Simulation summary

Task: estimate the r²SCAN result for monoclinic Ca₂Ni₃PdGe₂P₂ in C2, no. 5.
Answer: density 5.966 g/cm³, mean distance to the nearest neighbour 2.437 Å, lattice constant a 5.719 Å, lattice constant b 9.707 Å, lattice constant c 5.714 Å and β of the conventional cell 90.45 °